Computed values

Compound & Symmetry & Theory & Remark & Volume [Å³ per atom] \\
\hline
Al1 Co4 Ti1 & No. 216 & r²SCAN & doubtful & 12.2 \\